hexagonal Fe1 Mn1 (P-6m2), P-6m2 order with 56% unlike pairs / rev-vdW-DF2 (remark: doubtful: it includes the strain energy of another functional's geometry) / heat of formation: 0.04 eV/atom
SnGeSi (P-3m1) / SevenNet-l3i5 (machine-learned potential) / heat of formation: 0.09 eV/atom
orthorhombic Al1 In1 P1 Sb1 (Pmc2_1) / DFT (r2SCAN) / heat of formation: -0.33 eV/atom
tetragonal Al4 Co1 Ni1 Ru2 (P4mm) / DFT (PBEsol) / heat of formation: -0.64 eV/atom
cubic Li1 Pt2 (Fd-3m) / PET-OMAD-S (machine-learned potential) / heat of formation: -0.36 eV/atom
rhombohedral Al3 In5 P4 Sb4 (R3m) / r²SCAN+rVV10+SOC (remark: doubtful: it includes the strain energy of another functional's geometry) / heat of formation: -0.27 eV/atom
triclinic Ag1 Sc1 Se4 Sn2 (P-1), P-1 order / DFT (PBEsol) / heat of formation: -0.71 eV/atom
monoclinic Ag1 K1 O2 (C2/m) / RPA@r²SCAN / heat of formation: -0.73 eV/atom
orthorhombic Mo1 Pt1 Ti1 (Cmmm) / SevenNet-l3i5 (machine-learned potential) (remark: doubtful: it relaxed to a cell whose proportions differ from the given one's by over 8%) / heat of formation: -0.46 eV/atom
trigonal Al3 Ni2 Ru1 (P-3m1) / mBEEF (remark: doubtful: it includes the strain energy of another functional's geometry) / heat of formation: -0.79 eV/atom
MoOBrCl3 (P1) / r²SCAN+rVV10 / heat of formation: -1.28 eV/atom
tetragonal Co1 Ni1 Pd2 (I4/mmm) / PET-OMat-S (machine-learned potential) / heat of formation: 0.04 eV/atom